According to PBEsol, neutral Cu on the Co site (next to 9 Co and 3 Cu) in CuAgCo₂ (space group #8) (36-atom supercell) has a density of states within about 0.4 eV of the Fermi level of 0.718 states/eV per atom, a spin polarisation near the Fermi level of -56.04 %, a net spin moment of the cell of 27.82 μB and a largest spin moment on one atom of 1.709 μB.
At the r2SCAN+rVV10 level, Br substituting for Cl (site 2 of 2) in Rb2NiCl5 (space group I4mm) (1 in 20) shows a net spin moment of the cell of 4 μB and a largest spin moment on one atom of 0.874 μB.
According to PET-MAD-S 1.6 (machine-learned potential), Cs₂Te₃ (space group #71) has a shear modulus (Hill average) of 8.65 GPa, a Young's modulus (Hill average) of 21.98 GPa, a Poisson's ratio (Hill average) of 0.270, a longitudinal speed of sound in a polycrystal of 2.366 km/s, a transverse speed of sound in a polycrystal of 1.328 km/s and an elastic Debye temperature of 124.7 K.
According to LDA, an Al₃PAs₂(100) slab (space group #5) (slab thickness = 11.9 Å) (remark: doubtful: it includes the strain energy of another functional's geometry) has a surface energy of 0.97 J/m².
At the HISS level, a Te-on-Se substitution (site 8 of 8) in MoW₂TaSe₈ (space group #8) (12.5% Te doping) shows a density of states within about 0.4 eV of the Fermi level of 0.158 states/eV per atom.
At the r2SCAN+rVV10 level, a two-dimensional structure of HgPb₂O₂Cl₂ (space group #12) (2-layer stack) shows a calculated band gap of 2.91 eV.
At the PBEsol level, an InPtSr(10-10) slab (space group #189) (slab thickness = 6.6 Å) shows a work function of 2.71 eV.
According to LDA, an IrRu(001) slab (space group #51) (slab thickness = 18.8 Å) has a work function of 5.66 eV.
At the r²SCAN level, a SnPb₂S₂Se(11-20) slab (space group #164) (slab thickness = 8.4 Å) shows a surface energy of 0.20 J/m².
At the r²SCAN level, a W-on-Nb substitution in Al₄Nb₂Y (space group #139) (site fraction 1/8) shows a substitution energy of 0.45 eV.
According to HSE06, W₂TaB₆ (space group #166) has a density of states within about 0.4 eV of the Fermi level of 0.251 states/eV per atom.
At the r²SCAN level, a NbTaTi₃(110) slab (space group #12) (slab thickness = 12.8 Å) shows a calculated band gap of 0.00 eV.
According to MACE-MPA-0+D3(BJ) (machine-learned potential), Mg₃CaO₁₂ (space group #5) has a transverse speed of sound in a polycrystal of 3.626 km/s and an elastic Debye temperature of 555.2 K.
According to revTPSS, a neutral O vacancy defect (4-fold site) in hexagonal promethium sesquioxide (30-atom supercell, O-rich conditions) (remark: doubtful: it includes the strain energy of another functional's geometry) has a formation energy of 6.37 eV.
According to r2SCAN+SOC, LaPd2Sn2 (space group C2/m) has a density of states within about 0.2 eV of the Fermi level of 0.502 states/eV per atom.
At the HSE06 level, a gadolinium orthoniobate(001) slab (space group #88) (slab thickness = 11.0 Å) shows an electron affinity of 2.94 eV.
At the LDA level, a MnSc₆As₂(10-10) slab (space group #189) (slab thickness = 12.5 Å) shows a density of states within about 0.2 eV of the Fermi level of 0.887 states/eV per atom.
According to r2SCAN+rVV10, Se substituting for B in YNi3AuB (space group P-31m) (1 in 6) has a density of states within about 0.4 eV of the Fermi level of 0.476 states/eV per atom.
At the r²SCAN level, Sn₃PdLa₃Ge₂ (space group #189) shows a lattice constant a of 7.733 Å, a lattice constant c of 4.444 Å, a density of 7.392 g/cm³, a mean distance to the nearest neighbour of 2.989 Å and a shortest distance between two atoms of 2.893 Å.
According to HSE06, a vanadium-on-Ti substitution in delta′-dititanium nitride (5% V doping) has a density of states within about 0.4 eV of the Fermi level of 0.323 states/eV per atom.
According to r²SCAN, Nb substituting for In in In2S3 (space group R-3c) (1 in 12) (remark: doubtful: the moment doesn't fit the electron count, so bands are partly filled on this k-mesh) has a net spin moment of the cell of 1.881 μB and a largest spin moment on one atom of 1.162 μB.
According to PBEsol, a Ti₄SiBi₂(101) slab (space group #140) (slab thickness = 6.6 Å) has a calculated band gap of 0.00 eV.
According to HSE06, an IrV₂Ti(110) slab (space group #40) (slab thickness = 7.8 Å) has a work function of 4.05 eV.
At the PBEsol level, a Nb-on-Te substitution in Fr₄TeO₅ (space group #79) (site fraction 1/4) shows a net spin moment of the cell of 1 μB.
According to HSE06, the (110) surface of Tl4ZrTe4 (space group C2/m) (4.0 Å film) has an electron affinity of 3.32 eV.
According to HSE06, a (010) surface slab of SnRuLa₃ (thickness ≈ 7 Å, indices referred to the ordered cell) has a work function of 2.16 eV.
At the MS0 level, a neutral Ni vacancy defect (4-fold site) in Ni₂SrSb₂ (space group #129) (30-atom supercell) shows a density of states within about 0.4 eV of the Fermi level of 0.559 states/eV per atom.
At the PBEsol+D3 level, HgCdCs₄Te₄ (space group #23) shows a mean electron effective mass of 0.23 electron masses.
At the r²SCAN level, neutral Cu on the Al site (next to 3 Ag and 9 Al) in Al₃Cu₂Ag₃ (space group #156) (32-atom supercell) shows a density of states within about 0.4 eV of the Fermi level of 0.288 states/eV per atom.
According to r²SCAN, Ga₃InIr₄La₂ (space group #115) has a formation energy of -0.75 eV per atom.
According to r²SCAN, a Pb-on-Li substitution in B3 lithium chloride (site fraction 1/27) has a net spin moment of the cell of 1 μB and a largest spin moment on one atom of 0.328 μB.
At the HSE06 level, neutral Al on the Nb site (site 3 of 3) in Al₂CrNb₃C₂ (space group #156) (relative to the pure elements, supercell of 32 atoms) (remark: doubtful: it includes the strain energy of another functional's geometry) shows a formation energy of 1.79 eV.